DFT-HSE06 predicts that the Zn_{Ga}–Li_{Ga} pair in wurtzite GaN (space group P63mc, hexagonal) (remark: the host may rearrange around Li_Ga–Zn_Ga(+1); a lower state of Li_Ga–Zn_Ga(+1) may be missing; the host may rearrange around Li_Ga–Zn_Ga(0)) has a donor level (+/0) above E_v of 0.58 eV and a donor level (+/0) below E_c of 2.62 eV.
DFT-HSE06 predicts that the N_{Te} defect in defect chalcopyrite Ga2Te4Zn (remark: further charges may be stable) has an acceptor level (0/-) above E_v of 0.08 eV and an acceptor level (0/-) below E_c of 1.72 eV.